First-principles data

Q: What does DFT-PBEsol give for Fr2Pd2Br3Cl3 (#166) (remark: doubtful: a missing or small moment may come from starting with too little spin, or none)?
A: The density of states within about 0.2 eV of the Fermi level is 0.262 states/eV per atom.

Task: estimate the DFT (r2SCAN) result for Ba2CuO3 (Immm) (+3.6% biaxial strain in the (001) plane).
Answer: volume 18 Å³/atom

Task: estimate the DFT-PBEsol result for Co9AgCu2 (P-1).
Answer: volume 11 Å³/atom

Q: What does DFT (LDA) give for TiZr2S5Se (#8)?
A: The calculated band gap is 0.3 eV.

Task: estimate the hybrid DFT (HSE06) result for PtCu5Al4 (#156).
Answer: volume 14 Å³/atom

Task: estimate the TASK result for LaPt2SbAs (#129).
Answer: density of states within about 0.2 eV of the Fermi level 0.277 states/eV per atom

Q: What does SG4 give for PdZn8 (#139)?
A: The volume is 14 Å³/atom.

Task: estimate the hybrid DFT (HSE06) result for CdZn6S7 (R3m).
Answer: calculated smallest direct gap 2.766 eV

Task: estimate the DFT (r2SCAN) result for HfWN2 (#174) (+1.6% biaxial strain in the (10-10) plane, other dimensions held).
Answer: density of states within about 0.4 eV of the Fermi level 0.170 states/eV per atom, energy relative to the unstrained cell 12.73 meV/atom and mean in-plane stress, positive in tension 10.96 GPa

Task: estimate the hybrid DFT (HSE06) result for ordered Hf0.5Ti1.5N (#99) (+0.75% uniaxial strain along [001]).
Answer: density of states within about 0.2 eV of the Fermi level 0.334 states/eV per atom, energy relative to the unstrained cell 0.534 meV/atom and uniaxial stress, positive in tension 1.734 GPa

Task: estimate the PET-OMat-S (machine-learned potential) result for C2H6Zn (P21/c) (remark: doubtful: it includes the strain energy of another functional's geometry).
Answer: energy of formation -0.1 eV/atom

Task: estimate the hybrid DFT (HSE06) result for Ta4Os (#87).
Answer: lowest optical phonon at the zone centre (negative if imaginary) 124.8 cm⁻¹

Task: estimate the rev-vdW-DF2 result for HfSn2S4Se2 (#164).
Answer: energy of formation -0.8 eV/atom

Task: estimate the DFT-PBEsol result for Fe2Co2Ni5Au3 (#8).
Answer: net moment 1.0 μB/atom

Task: estimate the DFT-PBEsol result for ordered Al0.5Ga0.5 (#166) (-1% biaxial strain in the (0001) plane) (remark: doubtful: the k-mesh, or the interpolation on it, may be too coarse).
Answer: energy relative to the unstrained cell 1.427 meV/atom and mean in-plane stress, positive in tension -1.372 GPa

Task: estimate the DD-r²SCANH result for C4H4FN3O (#14).
Answer: calculated band gap 6.0 eV

Q: What does HISS give for Ti3SbO2 (#164) (at 12 GPa)?
A: The volume is 12 Å³/atom.

Task: estimate the DFT-PBEsol result for AgCd2AlS4 (Ama2).
Answer: volume 23 Å³/atom

Q: What does PET-MAD-S 1.6 (machine-learned potential) give for VTi5C6 (#12)?
A: The energy of formation is -1.0 eV/atom.

Q: What does HSE12 give for Y2ZnIn (P4/mmm)?
A: The density of states within about 0.2 eV of the Fermi level is 0.433 states/eV per atom and the mean Fermi velocity is 5.317 10⁵ m/s.

Q: What does revPBE0 give for C8H8N2O2 (C2/c) (at 3 GPa)?
A: The calculated smallest direct gap is 4.307 eV.

Task: estimate the HSE06+D3(BJ) result for AlSe2 (#205) (remark: doubtful: it includes the strain energy of another functional's geometry).
Answer: energy of formation -0.6 eV/atom

Q: What does PBEsol+U+SOC give for Ca2NiN2 (#139)?
A: The largest spin moment on one atom is 1.242 μB and the largest orbital moment on one atom, in size is 0.138 μB.

Q: What does r²SCAN+rVV10 give for CaAg2C2O6 (P-3)?
A: The calculated band gap is 2.6 eV.